When the (01-13) surface of ScCuZnAsP [P3m1] is calculated with r2SCAN, the surface energy per unit area is 0.8 J m⁻².

We ran r2SCAN on the (100) surface of PtPSCl [Pc] and found that its surface energy per unit area is 0.0 J m⁻².

When the (0001) surface of Na₂Ca₂N [P3̄m1] is calculated with r²SCAN+rVV10, the surface energy per unit area is 0.4 J m⁻².

We ran r2SCAN on the (310) surface of Bi₁₂TiO₂₀ [I23] and found that its surface energy per unit area is 0.5 J m⁻².